DFT results

Q: What does PBE+D3(BJ) give for Mo$_{4}$SSe$_{7}$ (Pm, #6) (+3% isotropic strain within the (001) plane)?
A: The volume per atom is 20.4 Å³ per atom.

Task: estimate the PET-OMat-S (machine-learned potential) result for MgCdGe$_{2}$O$_{4}$ (R3m, #160).
Answer: volume per atom 14.6 Å³ per atom

Task: estimate the PBE result for RuCo$_{2}$Ni (P4/mmm, #123).
Answer: volume per atom 11.7 Å³ per atom

Q: What does PW91 give for RhIrO$_{4}$ (Cmmm, #65) (+2% isotropic strain within the (100) plane)?
A: The volume per atom is 11.1 Å³ per atom.